DFT results

* Ni$_5$CuZn$_6$ (Cmmm, #65): r²SCAN reflectance dip wavelength 400 nm, reflectivity at the dip 34 %
* Ga2TeSeS (Cc): r2SCAN+rVV10 effective hole mass along a direction tilted 13° from the normal to the a–b plane 0.36 m₀, effective mass of holes at 13° to the a-axis 1.4 m₀, effective hole mass parallel to b 3.1 m₀
* RbV$_2$SbO$_8$ (Pnma, #62): r2SCAN+SOC valence-band spin splitting Δ$_v$ 0.00 meV, VB spin-splitting coefficient α 0.00 eV Å, spin splitting Δ$_{CB}$ 0.00 meV, spin-splitting strength α in the conduction band 0.00 eV Å
* K$_4$PaNp$_3$O$_{12}$ (C2/m, #12): HSE06 calculated bandgap 3.0 eV
* Gd$_2$CoPo$_2$O$_6$(SO$_4$)$_2$ (P-1, #2): r2SCAN+U E$_{form}$ -2.1 eV/atom
* Nb$_4$AlC$_2$As (P-6m2, #187): r²SCAN average volume per atom 15 Å³/atom
* Ra$_2$ScIrO$_6$ (Fm-3m, #225): r²SCAN 400–700 nm absorption cross section per volume of a sphere in water in the small-particle limit 11 μm²/μm³, 700–1350 nm absorption cross section per volume of a sphere in water in the small-particle limit 1.1 μm²/μm³
* Sr$_8$As$_2$P$_3$ (Cmmm, #65): r2SCAN+rVV10 (ρλ)_max (worst transport axis) 115 ×10⁻¹⁶ Ω m², current spin polarization 52 %
* Zr$_2$CoSn$_2$ (C2/m, #12): r²SCAN average volume per atom 20 Å³/atom
* RbAcPtO$_3$ (C2/m, #12): HSE06 calculated lowest direct bandgap 2.77 eV, calculated band gap in the presence of spin-orbit coupling 2.13 eV, calculated smallest direct gap including spin–orbit coupling (SOC) 2.70 eV
* SrUTaO$_6$ (P-31c, #163): HSE06 calculated lowest direct bandgap 3.63 eV
* HgNp$_2$Cl$_6$ (C2/m, #12): r2SCAN+rVV10 E$_{form}$ -2.0 eV/atom
* YMnO$_4$ (I4$_1$/amd, #141): r2SCAN+U average volume per atom 13 Å³/atom
* SrPtBi$_2$ (Cmcm, #63): r2SCAN+rVV10 ε$_1$ at 633 nm -1.1, Im(ε) at 633 nm 12
* Na2BaCd2Sn2 (R-3m): r²SCAN average volume per atom 30 Å³/atom
* RbPdIO$_6$ (P312, #149): r2SCAN+SOC valence-band spin splitting Δ$_v$ 100 meV, spin splitting Δ$_{CB}$ 10 meV
* C$_{13}$H$_{12}$Br$_2$N$_4$OPb (P-1, #2): r2SCAN+rVV10 oxygen 2p occupation number per atom 4.6, occupied O 2p band centre relative to the VBM -3.70 eV, nitrogen 2p occupation number per atom 3.4, occupied N 2p band centre relative to the VBM -4.85 eV, hydrogen 1s occupation number per atom 0.7, occupied H 1s band centre relative to the VBM -6.18 eV
* MgPdAu (P6$_3$/mmc, #194): r²SCAN palladium 4d occupation number per atom 9.6, occupied Pd 4d band centre relative to E$_F$ -2.50 eV, gold 5d occupation number per atom 9.8, occupied Au 5d band centre relative to E$_F$ -4.91 eV
* In$_3$CrO$_6$ (R-3, #148): r2SCAN+U bandgap pressure coefficient α$_P$ 14.6 meV/GPa, calculated volumetric deformation potential of the energy gap -2.61 eV, calculated logarithmic volume derivative of the minimum direct bandgap -2.58 eV, log-log slope of magnetic moment versus volume 0.19, bulk modulus 179 GPa
* rock-salt SrPo: r2SCAN+rVV10 energy above hull (E$_{hull}$) 0.0 meV atom⁻¹, cohesive energy 3.96 eV/atom, density 6.23 g/cm³, ΔH$_f$ (incl. SOC) -1.653 eV/atom; vs measured: density 6.3 g/cm³ (halite type)
* WTe$_3$SeBr (P-1, #2): r2SCAN+rVV10 selenium 4p occupation number per atom 4.3, occupied Se 4p band centre relative to the VBM -3.11 eV, bromine 4p occupation number per atom 5.5, occupied Br 4p band centre relative to the VBM -2.42 eV
* Sr$_{10}$Mg$_5$W$_3$Mo$_2$O$_{30}$ (I4/m, #87): HSE06 calculated band gap in the presence of spin-orbit coupling 3.65 eV
* LaY$_2$Al (Immm, #71): r²SCAN interband imaginary permittivity ε″ at 3 eV 12, interband imaginary permittivity ε″ at 5 eV 4.2
* SnP$_4$O$_{12}$ (C2/c, #15): r²SCAN oxygen 2p occupation number per atom 5.0, occupied O 2p band centre relative to the VBM -3.57 eV